Simulation summary

Formula & Case & Method & Ground-state Bader charge of C [e] & Bader charge of C with the core hole (hole charge included) [e] & Increase in the adsorbate's Bader electron population with the core hole (an overestimate of the charge transfer) \\
\hline
(101)-oriented α-cristobalite SiO₂ with a single-silanol surface concentration of 4.9 × 10¹⁴ cm⁻² & C atom (in a molecule with no bond to the surface; bonded to 3 H and C; one of 2 alike) of intact adsorbed acetone, surface concentration Γ = 0.61 nm⁻² & r2SCAN on r2SCAN+rVV10 geometries & -0.05 & -1.15 & 0.07 \\